Task: estimate the r2SCAN+rVV10 result for one Kr atom in SiO2 (amorphous, densified) (at one cell's lowest site, centred 2.77 Å from the nearest atom of the undisturbed glass, closest contact Kr to O 2.93 Å, at rest) (remark: the glass is a bond-switching model).
Answer: highest harmonic vibrational wavenumber of the guest in the rigid glass 130 1/cm, harmonic vibrational frequency of the guest's 2nd highest mode with the glass atoms frozen 100 1/cm and 3rd highest harmonic frequency of the guest (host atoms fixed) 60 1/cm

Task: estimate the r2SCAN+rVV10 result for one CO2 molecule in Si28B6P4O75 model of BPSG with three B and two P for every 14 Si (at one cell's lowest site, centred 2.71 Å from the nearest atom of the undisturbed glass, closest contact C to O 2.77 Å, at rest) (remark: the glass is a bond-switching model).
Answer: harmonic wavenumber ν̃ of the 7th highest guest mode in a rigid glass matrix 100 1/cm, harmonic wavenumber ν̃ of the 8th highest guest mode in a rigid glass matrix 90 1/cm and harmonic wavenumber ν̃ of the 9th highest guest mode in a rigid glass matrix 80 1/cm

Q: What does r2SCAN+rVV10 give for one H2O molecule in porous OSG low-k dielectric (SiCOH) with Si:CH3 = 3:2 (represented by Si27C18O45H54) (at one cell's bottleneck, centred 2.4 Å from the nearest atom of the undisturbed glass, closest contact H to H 2.32 Å, at the transition state) (remark: the glass is a bond-switching model; one of the path's saddles is unconfirmed, so the barrier may be too low; a lower path may be missing)?
A: The harmonic wavenumber ν̃ of the 7th highest guest mode in a rigid glass matrix is 70 1/cm and the harmonic wavenumber ν̃ of the 8th highest guest mode in a rigid glass matrix is 60 1/cm.